Simulation summary

formula; system; method; remark; isotropic ⁶⁹Ga hyperfine coupling [MHz]; principal ⁶⁹Ga hyperfine value (smallest in size) [MHz]; principal ⁶⁹Ga hyperfine value (middle in size) [MHz]; principal ⁶⁹Ga hyperfine value (largest in size) [MHz]
amorphous Ga-Zn-O with Ga:Zn = 1:1; "Ga atom (neighbours O at 1.80, 1.81, 1.87 and 1.94 Å; nearest metal Zn at 3.11 Å; 3.86 Å from the defect) at an O vacancy holding one H (charge 0; as H on metal; the missing O was bonded to 2 Ga and 2 Zn; nearest metals Ga at 1.7 Å, Ga at 1.9 Å, Zn at 2.2 Å, Zn at 2.4 Å and Zn at 3.5 Å)"; HSE06 on r²SCAN geometries; "not checked against measurements; a learned potential made the glass; this method's Ga and In couplings were 30 to 70% too small in two measured radicals; the isotropic part lacks core polarization; this form is never the stable one in HSE06"; 57.2; 54.4; 54.6; 62.6